* Ba2Ni(OH)6 (P21/c): r2SCAN+U and HSE06 static ε$_{r}$ 12.1